O in 7 µm of silicon, doped to 5.5e14 cm⁻³ / drift-diffusion with capture rates from HSE06-corrected PBE levels and PBE couplings / log10 of the dark current density: -18.5 A/cm²
Te–Sn pair in 15-µm-thick silicon with a doping concentration of 5×10¹⁴ cm⁻³ / VASP (PBE, one k-point) / log10 of the dark current density: -15.1 A/cm²
Te–Ge complex in a silicon layer with a thickness of 2 µm and a doping concentration of 1.2×10^15 cm^-3 / drift-diffusion with capture rates from HSE06-corrected PBE levels and PBE couplings / log10 of the dark current density: -19.0 A/cm²